Calculated properties

When CsCl-type FeV(110) (t_film = 16.1 Å) is calculated with PET-OMat-S (machine-learned potential), the surface energy is 2.39 J/m².

We ran EAM (force field) on ordered Zr0.25Ti0.75(0001) [P6_3/mmc] (t_film = 7.0 Å) and found that its surface energy is 1.36 J/m².

Experiment gives Co (Fm-3m) a mean surface energy of 1.95 J/m² (solid at melting point). We ran MEAM (force field) on fcc Co(110) (t_film = 5.0 Å) and found that its surface energy is 2.24 J/m².

We ran MACE-MPA-0 (machine-learned potential) on rock-salt NZr(001) (t_film = 15.9 Å) and found that its surface energy is 1.40 J/m².

We ran PBEsol on the (001) surface of rock-salt GeC [Fm-3m] (15.2 Å film) and found that its surface energy is 0.92 J/m².

When the (11-20) surface of CuPt-ordered InGaSb2 [R3m] (8.9 Å film) is calculated with MS2 (remark: doubtful: it includes the strain energy of another functional's geometry), the surface energy is 0.47 J/m².

When wurtzite AlAs(11-20) [P6_3mc] (t_film = 10.0 Å) is calculated with RPBE (remark: doubtful: it includes the strain energy of another functional's geometry), the surface energy is 0.57 J/m².

We ran PET-OMAD-S (machine-learned potential) on ordered In0.5Ga0.5As0.75Sb0.25(010) [Cm] (t_film = 10.6 Å) and found that its surface energy is 0.48 J/m².

When GaIn5Pt3(100) [I-4m2] (t_film = 9.1 Å) is calculated with PET-OMat-S (machine-learned potential), the surface energy is 0.69 J/m².

In experiments on In (I4/mmm), the mean surface energy is 0.63 J/m² (generally measured just below melting point). When In(0001) [P6_3/mmc] (t_film = 5.4 Å) is calculated with rSCAN (remark: doubtful: it includes the strain energy of another functional's geometry), the surface energy is 0.34 J/m².

We ran PET-OMat-S (machine-learned potential) on CoFeNi(100) [Imm2] (t_film = 6.2 Å) and found that its surface energy is 2.38 J/m².

When AlFe(110) [Pm-3m] (t_film = 8.2 Å) is calculated with MACE-MPA-0 (machine-learned potential), the surface energy is 1.75 J/m².